First-principles data

crystal	symmetry	case	method	remark	result
Al/V co-doped tetragonal HfO₂ (P42/nmc) with 3.12% Al and 3.12% V on the cation sites	-	stress-free, one quasi-random Hf30AlVO64 cell	DFT-PBEsol	not checked against measurements; the tetragonal cell is distorted, and is tetragonal only on average	minimum pseudocubic lattice parameter 5.042 Å; intermediate edge length of the pseudocubic cell 5.043 Å; long-axis lattice parameter of the pseudocubic cell 5.173 Å
amorphous phase of In-Ga-Zn-O with 1:3:2 cation stoichiometry	-	O atom (bonded to 2 In and 1 Ga; 3.69 Å from the defect) at interstitial H (charge +1; as a hydroxyl; nearest metals Ga at 2.5 Å, In at 2.6 Å, Zn at 2.7 Å, Ga at 2.9 Å and Ga at 3.3 Å)	DFT-r2SCAN	such values missed their lab check; a learned potential made the glass	C_Q(¹⁷O) 4.59 MHz; asymmetry parameter of the nuclear quadrupole interaction 0.57
adsorbate-free monoclinic HfO₂(001) surface	-	ordered monolayer of the phosphonic acid C11H25O4P (R-PO(OH)2 → RPO3H* + H*, R = 11-hydroxyundecyl, H* on a surface anion), 2.53 molecules per nm², 2 per cell	rev-vdW-DF2	this kind of calculation missed its lab check; such changes were mostly too negative; protons moved, so the layer isn't quite the equation's product; includes a rearrangement of the surface	work function shift relative to the uncoated surface, from the vacuum potential step in the absence of band bending -1.48 eV
Sr-doped, O-deficient tetragonal Hf₀.₅Zr₀.₅O₂ (P42/nmc) with Sr on 3.12% of cation sites and compensating vacancies on 1.56% of O sites	-	clamped to the polar phase's (001) plane at -2% biaxial strain, in its own lowest orientation, one quasi-random Zr16Hf15SrO63 cell	r2SCAN+rVV10	-	effective coordination of Sr atoms 6.9; d_mean(Sr), bond length 2.447 Å; effective coordination of Hf atoms 6.5; d_mean(Hf), bond length 2.125 Å; effective coordination of Zr atoms 6.5; d_mean(Zr), bond length 2.139 Å
hydrogen interstitial in a-InGaZnO₄	-	168-atom sample no. 6, Fermi level at the conduction band minimum, against ½H2	HSE06 (relaxed in HSE06)	a learned potential made the glass; the activation energy is too high, to judge by measurements	sum of the lowest formation energy and the long-range migration barrier, charge +1 0.38 eV
the aqueous cleavage of the Si-Si bond of Si(OH)3-SiH3 (a cluster model of silicon) by HF with H3O⁺	-	3 further explicit waters, etchant at 1 mol/L, its parts already together, associative path	DLPNO-CCSD(T)/CBS//B3LYP-D4 plus ωB97M-V/SMD solvation	this method missed its lab check	free energy of activation ΔG_act (25 °C, max. rise from reactants or any prior minimum) 103.2 kJ/mol; log10 of the pseudo-first-order Eyring rate constant per bond in s⁻¹ at 25 °C and 1 mol/L preassociated etchant -5.3
Si(CH₃)₃/Pt(111)	-	-	rev-vdW-DF2	-	Bader charge on the adsorbate (net) 0.61 e; adsorption-induced work function change at a coverage of one adsorbate per 1.29 nm² -0.55 eV; highest harmonic wavenumber of the adsorbate 2995 cm⁻¹
alpha-aluminium oxide	R3̄c, No. 167	N–Cu complex (N_O–Cuᵢ), in its lowest form at each charge	DD-r2SCAN	the supercell may bias an open shell's anisotropy; not checked against measurements	lowest principal value of the defect elastic dipole, q = +2, Fermi energy at the valence-band maximum (expansion positive) 9.9 eV; intermediate principal value of the elastic dipole tensor (positive = expansive) for charge state +2, Fermi level at the VBM 10.7 eV; largest elastic dipole eigenvalue at charge +2, Fermi energy at the valence-band maximum (positive if the lattice expands) 43.3 eV
α-cristobalite SiO₂(101) slab with single (Q3) silanols at a coverage of 4.9 nm⁻²	-	Al atom (in C4H10AlO; bonded to O and C, and to 2 O of the surface) of the adsorbed product of the step O-H* + AlMe2(OiPr) → O-AlMe(OiPr)* + CH4, coverage 0.61 per nm²	r2SCAN ΔSCF on r2SCAN+rVV10 geometries	its lab check passed, but had no case like this; its calibration, in a metal, may not carry over; the product may have lower forms	Al 2p3/2 BE (vs. E_vac of the adsorbate-free surface, one-point calibration to experiment) 79.44 eV
amorphous In-Ga oxide (In:Ga = 1:5)	-	Ga atom (neighbours O at 1.81, 1.86, 1.88 and 1.89 Å; nearest metal Ga at 3.04 Å; 4.7 Å from the defect) at an O vacancy (charge +1; the missing O was bonded to 3 Ga; nearest metals Ga at 1.5 Å, Ga at 2.4 Å, Ga at 2.7 Å, Ga at 2.8 Å and Ga at 3.1 Å)	LAK on r2SCAN geometries	a learned potential made the glass; it may ionize in a larger cell; this form is never the stable one in HSE06	integrated s spin density within the atom's PAW sphere 0.010 electrons; spin-up minus spin-down p occupancy of the atom's PAW sphere 0.006 electrons; d contribution to the atomic spin moment inside the PAW sphere 0.000 electrons
Si(100)-(2×1) slab with one OH at the same end of every dimer in a row and one H at the opposite end	-	Al atom (bonded to 3 Cl, and to O of the surface) of intact adsorbed AlCl3, coverage 0.85 per nm²	r2SCAN ΔSCF on r2SCAN+rVV10 geometries	not checked against measurements	ΔE_B(Al 2p3/2) relative to Al bound to 3 Cl in AlCl₃(g) -2.96 eV; Al 2p3/2 binding-energy shift excluding final-state relaxation, relative to Al coordinated to 3 Cl in gaseous AlCl₃ -1.52 eV; final-state effect on the Al 2p3/2 core-electron binding energy shift from Al bonded to 3 Cl in gaseous AlCl₃ -1.44 eV
the gas-phase reaction SbCl2Br → SbCl2 + Br	-	-	ωB97M(2)//PBE0-D3(BJ)	-	bond strength as the dissociation enthalpy at T = 298 K 273.6 kJ/mol
gaseous SnMe2Br	-	name: bromodimethyltin	ωB97X-D3(BJ)	-	ZPE correction 1.980 eV
NbAs	I41md	free-standing 0.62 nm diameter [100] nanowire, 6 atoms per repeat, as Nb3As3	DFT-r2SCAN	-	Fermi-level DOS per atom 0.707 states/(eV atom)
reaction 3 Ni2Si(s) + Si3H8(g) → 6 NiSi(s) + 4 H2(g)	-	-	RPBE//rev-vdW-DF2	not checked against measurements	reaction energy without zero-point or thermal corrections -1.15 eV; reaction free energy at 200 °C with each gas at 1 bar -2.53 eV; reaction free energy at 300 °C with each gas at 1 bar -2.77 eV; reaction free energy at 400 °C with each gas at 1 bar -3.03 eV
4H-silicon carbide	-	Zn at the C position (Zn_C), 4H polytype, hexagonal (h) C site, neutral, 2 unpaired electrons, 1e20 defects/cm³	HSE06 (partly with r2SCAN force constants) + T-matrix and Boltzmann transport	the same calculation in r2SCAN missed its lab check; leaves out scattering by the defect's spin or reorientation; from a small supercell, whose images affect the defect strongly	mode-averaged phonon-defect scattering rate at 2 THz with only the interatomic force constants (IFCs) perturbed 1.2 ns⁻¹; mode-averaged phonon-defect scattering rate at 3 THz with only the interatomic force constants (IFCs) perturbed 7.3 ns⁻¹; mode-averaged phonon-defect scattering rate at 4 THz with only the interatomic force constants (IFCs) perturbed 35 ns⁻¹; mode-averaged phonon-defect scattering rate at 6 THz with only the interatomic force constants (IFCs) perturbed 350 ns⁻¹; mode-averaged phonon-defect scattering rate at 8 THz with only the interatomic force constants (IFCs) perturbed 220 ns⁻¹; mode-averaged phonon-defect scattering rate at 12 THz with only the interatomic force constants (IFCs) perturbed 140 ns⁻¹